| crystal | case | method | remark | result |
|---|---|---|---|---|
| [Pt(C$_2$H$_3$O$_2$)(H$_2$O)$_3$]+ in aqueous media | square planar, singlet, ligand bound by 1 carboxyl O; ligand, in any protonation state: acetate | ωB97M-V/SMD//B3LYP-D4 with no outer waters | - | Pt partial atomic charge (IAO) 0.93 e; intrinsic atomic orbital charge on the acetate ligand -0.52 e; average net charge per water ligand from IAO population analysis 0.20 e; max q$_{IAO}$(H) 0.456 e |
| water-solvated [Pt(C$_3$H$_2$O$_4$)(H$_2$O)$_2$] complex | square planar, singlet, ligand bound by 2 carboxyl O; ligand, in any protonation state: malonate | ωB97M-V/SMD//B3LYP-D4 with no outer waters | a structure keeps a stray imaginary mode | Pt partial atomic charge (IAO) 0.91 e; intrinsic atomic orbital charge on the malonate ligand -1.34 e; average net charge per water ligand from IAO population analysis 0.21 e; max q$_{IAO}$(H) 0.452 e |
| [PtCl3(OH)]²⁻ dianion in the aqueous phase | square-planar geometry, singlet state | ωB97M-V/SMD//B3LYP-D4 with no outer waters | - | Pt partial atomic charge (IAO) 0.60 e; IAO atomic charge averaged over the Cl ligands -0.65 e; partial charge on the hydroxide ligand from intrinsic atomic orbital analysis -0.66 e; max q$_{IAO}$(H) 0.360 e |
| [Pt(OH)$_3$(H$_2$O)$_3$]+ in aqueous media | octahedral, spin multiplicity 1 | ωB97M-V/SMD//B3LYP-D4 with no outer waters | - | Pt partial atomic charge (IAO) 1.74 e; IAO charge per coordinated OH group (avg.) -0.46 e; average net charge per water ligand from IAO population analysis 0.21 e; max q$_{IAO}$(H) 0.453 e |
| aqueous [Pt(NH3)(OH)(H2O)2]⁺ | square planar, singlet | ωB97M-V/SMD//B3LYP-D4 with no outer waters | - | Pt partial atomic charge (IAO) 0.84 e; intrinsic atomic orbital charge on the ammonia ligand 0.34 e; average net charge per water ligand from IAO population analysis 0.19 e; partial charge on the hydroxide ligand from intrinsic atomic orbital analysis -0.57 e; max q$_{IAO}$(H) 0.449 e |
| water-solvated [PtCl4(H2O)2] complex | octahedral, S = 0 | ωB97M-V/SMD//B3LYP-D4 with no outer waters | - | Pt partial atomic charge (IAO) 1.31 e; IAO atomic charge averaged over the Cl ligands -0.44 e; average net charge per water ligand from IAO population analysis 0.22 e; max q$_{IAO}$(H) 0.452 e |
| [Pt(CH$_3$N$_5$)(OH)(H$_2$O)$_2$]+ in aqueous media | square planar, singlet, ligand bound by 1 ring N, protonated at ring N; ligand, in any protonation state: 5-aminotetrazolate | ωB97M-V/SMD//B3LYP-D4 with no outer waters | - | Pt partial atomic charge (IAO) 0.86 e; intrinsic atomic orbital charge on the 5-aminotetrazolate ligand 0.28 e; average net charge per water ligand from IAO population analysis 0.19 e; partial charge on the hydroxide ligand from intrinsic atomic orbital analysis -0.52 e; max q$_{IAO}$(H) 0.451 e |